lithium tetrafluoroaurate (LiAuF4) (space group P4_2/m)
functional: r2SCAN+rVV10
magnetization M: 0.00 μB per atom

PdPtSc2 (space group Amm2)
functional: r²SCAN
magnetization M: 0.00 μB per atom

Ag3CuDySc (space group P4mm)
functional: r²SCAN
remark: 4f moments left out
magnetization M: 0.00 μB per atom

CsFNb2O5 (space group Cc)
functional: r²SCAN
magnetization M: 0.00 μB per atom

Rb2Au3Sb (space group R3m)
functional: PBE
magnetization M: 0.00 μB per atom

GeO6SbY (space group R3)
functional: HSE06
magnetization M: 0.00 μB per atom

GdH6MnOs (space group F-43m)
functional: r²SCAN
magnetization M: 0.33 μB per atom

SrAuGe (space group P-6m2)
functional: PBE
magnetization M: 0.00 μB per atom

Br2Te2Th (space group C2/m)
functional: r2SCAN+D4
magnetization M: 0.00 μB per atom

Al2CaCu2 (space group I4/mmm)
functional: r²SCAN
magnetization M: 0.00 μB per atom

Li3Si2Zn2 (space group P3m1)
functional: r2SCAN+rVV10
magnetization M: 0.00 μB per atom

BiHo6O6Sb (space group Cm)
functional: r²SCAN
remark: 4f moments left out
magnetization M: 0.00 μB per atom

CsHfIO6 (space group P2/c)
functional: r2SCAN+rVV10
magnetization M: 0.00 μB per atom

AuI3Li2 (space group C222)
functional: r2SCAN+rVV10
magnetization M: 0.00 μB per atom

TiNi3P2 (space group Pmn21)
functional: PBEsol
magnetization M: 0.00 μB per atom

K4PdH4Te (space group C2/m)
functional: r²SCAN
magnetization M: 0.00 μB per atom

Ga2GeRe (space group P4_2/mnm)
functional: r²SCAN
magnetization M: 0.00 μB per atom

Ga3Ta5 (space group I4/mcm)
functional: r²SCAN
magnetization M: 0.00 μB per atom

Ga3Si5P2 (space group I-4m2)
functional: r²SCAN
magnetization M: 0.00 μB per atom

CsInTe2 (space group I-4m2)
functional: r2SCAN+rVV10
magnetization M: 0.00 μB per atom

hexagonal Y2O2S (space group P-3m1)
functional: r²SCAN
magnetization M: 0.00 μB per atom

willemite-II Si3N4 (space group I-43d)
functional: PBEsol
magnetization M: 0.00 μB per atom

CdNaP (space group P6_3/mmc)
functional: r²SCAN
magnetization M: 0.00 μB per atom

GeNbRh (space group Pnma)
functional: r²SCAN
magnetization M: 0.00 μB per atom

Cl2GeNa2Se (space group Pmn2_1)
functional: r2SCAN+rVV10
magnetization M: 0.00 μB per atom

LiH3As2O7 (space group C2/m)
functional: r²SCAN
magnetization M: 0.00 μB per atom

F4O4Zr3 (space group P-6)
functional: r²SCAN
magnetization M: 0.00 μB per atom

BaInP2Zn (space group R-3m)
functional: r²SCAN
magnetization M: 0.00 μB per atom

IPbTeTl (space group Ama2)
functional: r2SCAN+rVV10
magnetization M: 0.00 μB per atom

As9Ir4LaSn3 (space group R3)
functional: r2SCAN+rVV10
magnetization M: 0.00 μB per atom

BaGe2K2O12Te2 (space group P-3)
functional: HSE06+D3
magnetization M: 0.00 μB per atom

KAlGeO4 (space group I-4)
functional: r²SCAN
magnetization M: 0.00 μB per atom